DFT results

[DFT (PBEsol)] RhAuPb4 (space group I422), (100) surface, 10.4 Å film: mean NN distance = 2.815 Å, film thickness (nucleus to nucleus) = 9.211 Å, separation of the closest pair of atoms = 2.715 Å